Computed values

- TiAgGa2 (space group P4/mmm, No. 123): DFT-PBEsol lowest optical-branch frequency at the BZ center (negative for an imaginary mode) 110.6 cm-1
- Au7Co (space group Fm-3m): HISS (remark: not the ground state) lowest optical-branch frequency at the BZ center (negative for an imaginary mode) 50.13 cm-1
- Pb6CdSTe6 (space group R3m, No. 160), -0.75% (0001) biaxial strain: MACE-MPA-0 (machine-learned potential) lowest optical-branch frequency at the BZ center (negative for an imaginary mode) 18.86 cm-1
- InGa7Se6S2 (space group P3m1, No. 156), at a pressure of 1 GPa: r²SCAN+D3(BJ) lowest optical-branch frequency at the BZ center (negative for an imaginary mode) 15.29 cm-1
- Au4Pd3 (space group I4/mmm, No. 139), constrained to the Au4Cu3 lattice: SevenNet-l3i5 (machine-learned potential) lowest optical-branch frequency at the BZ center (negative for an imaginary mode) 61.23 cm-1
- ordered PbSe0.5Te0.5 (space group Pmm2, No. 25): DFT (LDA) lowest optical-branch frequency at the BZ center (negative for an imaginary mode) -34.89 cm-1
- C49 TiSi2 (space group Cmcm, No. 63): DFT (LDA) lowest optical-branch frequency at the BZ center (negative for an imaginary mode) 196.8 cm-1
- CClN (space group Pmmn), at 6 GPa: r²SCAN+D3(BJ) lowest optical-branch frequency at the BZ center (negative for an imaginary mode) 105.4 cm-1
- Ru3NbN4 (space group Pm-3m, No. 221): GAM (remark: doubtful) lowest optical-branch frequency at the BZ center (negative for an imaginary mode) -334.6 cm-1
- As4Se5 (space group P2_1/m, No. 11), at a pressure of 3 GPa: HSE06+D3(BJ) lowest optical-branch frequency at the BZ center (negative for an imaginary mode) 27.40 cm-1
- AlBN2 (space group Pmn2_1, No. 31): DFT-PBEsol lowest optical-branch frequency at the BZ center (negative for an imaginary mode) 280.1 cm-1, orientation-averaged phonon thermal conductivity at 300 K 76.03 W/(m K), isotopically pure lattice thermal conductivity κ_pure at 300 K, averaged over x, y and z 77.76 W/(m K)
- CdHe2TiF6 (space group Fm-3m, No. 225): DFT-r2SCAN lowest optical-branch frequency at the BZ center (negative for an imaginary mode) 39.69 cm-1, average high-frequency dielectric constant 2.285, n_avg (long-wavelength limit, mean over directions) 1.512, birefringence (ne − no) 0.000
- SnSi5 (space group P3m1, No. 156): MACE-MPA-0 (machine-learned potential) lowest optical-branch frequency at the BZ center (negative for an imaginary mode) 73.59 cm-1
- Mg2CdHgS2Se2 (space group Pmm2, No. 25), -1.5% (010) biaxial strain: DFT-r2SCAN lowest optical-branch frequency at the BZ center (negative for an imaginary mode) 30.92 cm-1, average high-frequency dielectric constant 5.469, n_avg (long-wavelength limit, mean over directions) 2.339
- Ca2CdTe3 (space group P-3m1), on the lattice of Ca2MgTe3: DFT-PBEsol lowest optical-branch frequency at the BZ center (negative for an imaginary mode) 59.51 cm-1, average high-frequency dielectric constant 8.647, n_avg (long-wavelength limit, mean over directions) 2.941
- TiSnPtS6 (space group R3), at 8 GPa: rVV10 lowest optical-branch frequency at the BZ center (negative for an imaginary mode) -71.04 cm-1